Computed values

Task: estimate the r2SCAN result for the (011) face of Ta2Sn4Hf2O13 (#20).
Answer: E_surf 1.0 J/m2